DFT results

Q: What does r²SCAN+rVV10 give for amorphous Ge–Te–S (36 at.% Ge, 39 at.% Te and 25 at.% S) (remark: a learned potential made the glass; this method failed its lab check; its conductivities tend to be low)?
A: The Allen–Feldman κ at 100 K is 0.129 W/m-K, the Allen–Feldman κ at 150 K is 0.137 W/m-K, the Allen–Feldman κ at 200 K is 0.140 W/m-K, the Allen–Feldman κ at 250 K is 0.142 W/m-K, the Allen–Feldman κ at 400 K is 0.144 W/m-K and the Allen–Feldman κ at 500 K is 0.144 W/m-K.

Task: estimate the r²SCAN+rVV10 result for amorphous Hf-Y-O-N (cation ratio Hf:Y = 78:22, N/(N+O) = 0.47) (remark: a learned potential made the glass).
Answer: ion-clamped dielectric constant 5.64 and static relative permittivity 23.3

Q: What does HSE06 give for V_{In} in amorphous InGaZnO (atomic ratio In:Ga:Zn:O = 14.3:14.3:14.3:57.1) (mean of the individual site values) (remark: this method failed its lab check; a learned potential made the glass)?
A: The trap level Et − Ev (1-/2-) is 2.37 eV, the trap depth Ec − Et (1-/2-) is 0.32 eV, the trap level Et − Ev (2-/3-) is 1.55 eV, the trap depth Ec − Et (2-/3-) is 1.14 eV, the trap level Et − Ev (1-/3-) is 1.96 eV and the trap depth Ec − Et (1-/3-) is 0.73 eV.

Task: estimate the r2SCAN result for W–Si–B glass (70 at.% W, 13 at.% Si and 17 at.% B) (remark: a learned potential made the glass; this method failed its lab check).
Answer: total thermal conductivity κ_tot at 100 K 1.92 W/m-K, total thermal conductivity κ_tot at 150 K 2.71 W/m-K, total thermal conductivity κ_tot at 200 K 3.46 W/m-K, total thermal conductivity κ_tot at 250 K 4.19 W/m-K, total thermal conductivity κ_tot at 400 K 6.36 W/m-K and total thermal conductivity κ_tot at 500 K 7.84 W/m-K

Q: What does r2SCAN give for Ti–Mo–Pd glass (59 at.% Ti, 27 at.% Mo and 14 at.% Pd) (remark: a learned potential made the glass)?
A: The Kubo-Greenwood resistivity at 300 K is 156 μΩ-cm.

Task: estimate the r2SCAN result for Rh_{Al} in amorphous AlO (atomic ratio Al:O = 40:60) (averaged over sites, Fermi level at the valence band maximum, both Rh and Al referenced to their fcc phases) (remark: the same calculation in HSE06 failed its lab check; a learned potential made the glass).
Answer: formation energy of the +1 charge state 6.79 eV, formation energy of the 0 charge state 7.49 eV, formation energy of the -1 charge state 9.87 eV and formation energy of the -2 charge state 13.68 eV

Q: What does r2SCAN give for Zr–Y glass (51 at.% Zr and 49 at.% Y) (remark: a learned potential made the glass; some cells are partly ordered)?
A: The harmonic heat capacity at 500 K is 0.274 J/(g K) and the harmonic heat capacity at 600 K is 0.275 J/(g K).

Task: estimate the r²SCAN+rVV10 result for amorphous Si-Zr-B-O-N (cation ratio Si:Zr:B = 81:10:9, N/(N+O) = 0.16) (remark: a learned potential made the glass).
Answer: longitudinal speed of sound 6.24 km s⁻¹ and transverse speed of sound 3.60 km s⁻¹

Task: estimate the r²SCAN+rVV10 result for amorphous As5Se51S44 (remark: a learned potential made the glass; this method failed its lab check; its conductivities tend to be low).
Answer: diffuson thermal conductivity (Allen-Feldman) at 300 K 0.131 W/m-K and thermal diffusivity κ/(ρc) at 300 K 0.101 mm²/s

Q: What does r2SCAN give for Bi on Si's site in amorphous Si4O5N2 (mean over sites, Fermi level at the valence band's top, against rhombohedral Bi and Si) (remark: the same calculation in HSE06 failed its lab check in oxides; a learned potential made the glass)?
A: The formation energy of the +1 charge state is 6.17 eV, the formation energy of the 0 charge state is 6.39 eV, the formation energy of the -1 charge state is 7.34 eV and the formation energy of the -2 charge state is 11.59 eV.

Task: estimate the r²SCAN+rVV10 result for amorphous Sb–S (22 at.% Sb and 78 at.% S) (remark: a learned potential made the glass).
Answer: static relative permittivity 14.1

Q: What does HSE06 give for interstitial N in amorphous Y2O3 (mean over sites) (remark: this method missed its lab check; a learned potential made the glass)?
A: The E_vert(-3→-2) referenced to the valence band maximum is 1.36 eV and the vertical defect level below Ec, charge state -3 to -2 is 3.79 eV.

Q: What does r²SCAN+rVV10 give for amorphous Si0.551C0.449:H (11 at.% H, ρ = 2.428 g/cm³) (remark: a learned potential made the glass)?
A: The ion-clamped dielectric constant is 7.59 and the static relative permittivity is 11.7.

Q: What does r2SCAN give for amorphous Mo55Ni17Ti17Co11 (remark: a learned potential made the glass; some cells are partly ordered; this method failed its lab check)?
A: The κph at 300 K is 0.79 W/m-K.

Q: What does r²SCAN+rVV10 give for amorphous Si78B12Al10 oxide (remark: a learned potential made the glass; the cells have voids)?
A: The Born effective charge averaged over Al atoms is 2.64 e, the Born effective charge averaged over B atoms is 2.18 e, the Born effective charge averaged over O atoms is -1.60 e and the Born effective charge averaged over Si atoms is 3.19 e.

Q: What does r²SCAN+rVV10 give for amorphous SnGaZnInOx (Sn:Ga:Zn:In = 47:25:23:5) (remark: a learned potential made the glass)?
A: The ion-clamped dielectric constant is 4.11 and the static relative permittivity is 14.5.